Calculated properties

crystal & space group & theory & highest Br NQR frequency [MHz] \\
\hline
LaAgCs2Br6 & Fm-3m & r²SCAN+rVV10 & 34.3 \\